Computed values

PET-OMat-S (machine-learned potential) run on Ni1 Pd3 Pt2 Si3 (space group Amm2) finished: polycrystalline shear modulus in the Voigt-Reuss-Hill approximation = 31.18 GPa, VRH-averaged elastic modulus E = 88.33 GPa, max. Γ phonon freq. (computed cell) = 376.8 cm-1, ΔE_mix vs. Amm2 PtPdSi and Amm2 NiPdSi = -28.24 meV per atom, Poisson's ratio (Voigt–Reuss–Hill average) = 0.416, longitudinal wave speed cL in a polycrystal = 4.402 km/s
MACE-MPA-0 (machine-learned potential) run on Co1 Fe2 Mn3 Pt2 (space group C2/m) finished: polycrystalline shear modulus in the Voigt-Reuss-Hill approximation = 72.24 GPa, VRH-averaged elastic modulus E = 184.3 GPa, max. Γ phonon freq. (computed cell) = 248.3 cm-1
rigid-ion Morse (force field) run on ordered Mg0.5Zn0.5Al2O4 (space group F-43m) finished: polycrystalline shear modulus in the Voigt-Reuss-Hill approximation = 83.64 GPa, VRH-averaged elastic modulus E = 222.6 GPa, max. Γ phonon freq. (computed cell) = 951.5 cm-1, ΔE_mix vs. Fd-3m ZnAl2O4 and Fd-3m MgAl2O4 = 0.031 meV per atom, Poisson's ratio (Voigt–Reuss–Hill average) = 0.331, longitudinal wave speed cL in a polycrystal = 8.946 km/s
MACE-MPA-0 (machine-learned potential) run on Mo2 O9 Re1 (space group P-3m1) finished: polycrystalline shear modulus in the Voigt-Reuss-Hill approximation = 103.2 GPa, VRH-averaged elastic modulus E = 262.9 GPa, elastic stiffness c11 = 327.6 GPa, elastic stiffness c12 = 100.9 GPa, elastic stiffness c13 = 154.0 GPa, elastic stiffness c33 = 266.5 GPa